DFT results

The point defect Ga<sub>Si</sub> (site 1 of 2) in monoclinic ordered Ge<sub>0.25</sub>Si<sub>0.75</sub>O<sub>2</sub> in C2 (1 in every 12 substituted) was studied in GGA-PBEsol, where its energy of substitution equals 5.91 eV.
Within GGA-PBEsol, a sheet of BiInS3 (remark: doubtful) is found to have an ionization potential (IP) of 6.20 eV.
The point defect Va<sub>Hf</sub><sup>0</sup> in tetragonal ordered Hf<sub>0.5</sub>Zr<sub>0.5</sub>O<sub>2</sub> in P-4m2 (cell size N<sub>atoms</sub> = 24) was studied in GGA-PBEsol, where its total magnetic moment per cell equals 4 μ_B and its maximum local spin moment equals 0.696 μ_B.
Within PET-OMat-S (machine-learned potential), rhombohedral InBP<sub>2</sub> in R3m is found to have a lowest Γ-point phonon frequency excluding acoustic modes (imaginary reported as negative) of 102.6 cm^-1.
Within HSE, orthorhombic SnS (010) in Pnma (8.0-Å-thick slab) is found to have a theoretical energy band gap of 1.68 eV. In the lab, bulk SnS (orthorhombic, Pnma) shows a band gap of 1.1 eV (approximate).
Within PBE+D2, rutile RuO<sub>2</sub> (001) (4.6-Å-thick slab) is found to have an E<sub>vac</sub> − E<sub>F</sub> of 4.39 eV. When RuO2 (tetragonal, P42/mnm) is measured, the work function is 5.2 eV.
Within GGA-PBE, cubic LuReNiAl in F-43m is found to have a near-Fermi-level density of states (DOS, window half-width ≈ 0.4 eV) of 0.784 states/eV per atom.
Within GGA-PBE, a neutral Al vacancy (site 2 of 5) in WMoAl10 in P312 (36-atom cell) is found to have a mean outward relaxation of the nearest neighbours around the defect of -0.040 Å and a maximum displacement of a host atom from its unrelaxed position of 0.137 Å.
Within r²SCAN, tetragonal SrHBr (100) in P4/nmm (12.5-Å-thick slab) is found to have a specific surface energy of 0.50 J m-2.
hexagonal BaLu<sub>2</sub>Zr (11-20) in P-6m2 (6.9-Å-thick slab) was studied in GGA-PBE, where its E<sub>vac</sub> − E<sub>F</sub> equals 1.51 eV.
A two-dimensional (2D) nanosheet of rhombohedral ZrBr in R-3m (2 monolayers) was studied in rev-vdW-DF2, where its cleavage energy E<sub>cl</sub> equals 0.32 J m-2.
Within GGA-PBE, anatase-type ZrO<sub>2</sub> is found to have a cell length a of 4.027 Å and a unit-cell parameter c of 10.76 Å.
Within revPBE, Al substituting for Ge (site 3 of 3) in Ge3Si5 in P3m1 (1 in 12) is found to have an energy of substitution of 0.47 eV.
Within GGA-PBEsol, the point defect Va<sub>Fe</sub><sup>0</sup> in bcc Fe in Im-3m (32-atom supercell, referenced to the pure elements) is found to have a formation energy E<sub>f</sub> of 2.47 eV. Experimentally, Fe (bcc, Im-3m) has a vacancy formation energy of 1.54 eV (paramagnetic).
rhombohedral ordered Sc<sub>0.5</sub>In<sub>0.25</sub>Al<sub>0.25</sub>N (11-20) in R-3m (6.3-Å-thick slab) was studied in GGA-PBEsol, where its ⟨d<sub>NN</sub>⟩ equals 2.030 Å, its film thickness t from the outermost nuclear positions equals 4.854 Å and its shortest nearest-neighbor distance equals 1.891 Å.
The point defect In<sub>Sn</sub> (site 3 of 4) in orthorhombic SnGeSi in Pmm2 (25% In doping) was studied in GGA-PBEsol, where its near-Fermi-level density of states (DOS, window half-width ≈ 0.4 eV) equals 0.139 states/eV per atom.
tetragonal ordered Na<sub>0.5</sub>Li<sub>0.5</sub>Cl in P4/mmm was studied in GGA-PBE, where its one-third of the trace of the high-frequency dielectric tensor equals 2.711, its directionally averaged long-wavelength refractive index equals 1.646 and its birefringence Δn (n<sub>e</sub> − n<sub>o</sub>) equals 0.000.
rhombohedral PbSnSe<sub>2</sub> (11-20) in R-3m (17.3-Å-thick slab) was studied in GGA-PBE, where its theoretical energy band gap equals 0.58 eV.
Within PET-MAD-S 1.6 (machine-learned potential), orthorhombic TiNbGe<sub>4</sub> in F222 is found to have a Hill shear modulus of 91.46 GPa and a VRH Young's modulus of 219.4 GPa.
A (010) film of YScInN3 (about 7 Å thick (on the ordered crystal's own axes), with Ga for the outermost Y) was studied in GGA-PBE, where its EA equals 4.24 eV.
pyrite-type PdAs<sub>2</sub> (001) (8.9-Å-thick slab) was studied in DFT-LDA, where its near-Fermi-level density of states (DOS, window half-width ≈ 0.2 eV) equals 0.436 states/eV per atom.
trigonal Ta<sub>2</sub>W<sub>2</sub>CN<sub>3</sub> (11-20) in P3m1 (7.3-Å-thick slab) was studied in GGA-PBEsol, where its specific surface energy equals 3.08 J m-2.
rhombohedral PtNiS<sub>2</sub> in R3m was studied in DFT-LDA, where its near-Fermi-level density of states (DOS, window half-width ≈ 0.2 eV) equals 0.551 states/eV per atom and its average Fermi velocity equals 5.172 10⁵ m/s.
MgCd2Zn3O6 in P3m1 was studied in MACE-MPA-0 (machine-learned potential), where its formation energy per atom equals -1.59 eV atom⁻¹.